First-principles data

Tb2Cu2In(110) slab [P4/mbm], outermost layer half a layer of In, subsurface Tb
functional: DFT (r2SCAN)
azimuthally averaged tensile surface stress: 0.6 N/m

orthorhombic Cu2GeSe3(010) slab, outermost layer CuSe, subsurface GeSe
functional: DFT (r2SCAN)
azimuthally averaged tensile surface stress: -0.2 N/m

Pb2HgCrO6 [P-1], (010) surface, ending in O over O and CrO
functional: r2SCAN+rVV10
azimuthally averaged tensile surface stress: 0.1 N/m

AgCrP2S6(010) slab [P2/c], outermost layer Ag, subsurface 2 S
functional: r2SCAN+rVV10
azimuthally averaged tensile surface stress: 0.2 N/m